Calculations on orthorhombic ordered Ta0.25Nb0.75O2 (Cmmm) (-1% equibiaxial strain in (001)) with PBEsol yield a unit cell dimension a of 6.882 Å, a b of 6.892 Å, a length of lattice vector c of 5.860 Å, a ρ of 7.022 g/cm³, an average nearest-neighbour interatomic distance of 1.999 Å and a minimum first-shell distance around O of 1.967 Å.
In experiments on unstrained MgSiO3 (enstatite, Pbca), the band gap is 8.8 eV (300 K, normal-incidence specular reflectance). Calculations on monoclinic magnesium metasilicate (C2/m) (+2% equibiaxial strain in (001)) with PBE0@PBE yield a calculated lowest direct bandgap of 7.008 eV.